Computed values

Calculations on the Li_i⁰ defect in fluorite plutonium(IV) oxide (24-atom cell) with PBEsol+U yield a net magnetic moment of the simulation cell (spin only) of 33 Bohr magnetons and a maximum spin magnetic moment on a single atom of 4.091 Bohr magnetons.

With r2SCAN, we obtain for Cl substituting for Se in Zr3Ti3CoSe2 in P-62m (16.7% Cl) a lattice parameter a of 7.149 Å, a c of 3.491 Å, an average nearest-neighbor distance at the 9-coordinate dopant site of 2.780 Å and a relative variation of the volume per atom of -0.627 %.

With LDA, we obtain for the Ni_Li defect in a sheet of LiH2N (12.5% Ni) (remark: doubtful: the cells may differ in a second way, such as a distortion that only some of them made, so their differences needn't come from the stated change) an E_vac − E_VBM of 3.28 eV.

Calculations on the (010) surface of NaC in Immm (10.8 Å film) with HSE06 yield an EA of 1.47 eV.